RhCo5 [P-62m] by PBEsol => average volume per atom 11.0 Å³ per atom
SnSrS3 [#221], pressure: 12 GPa by r2SCAN => average volume per atom 21.8 Å³ per atom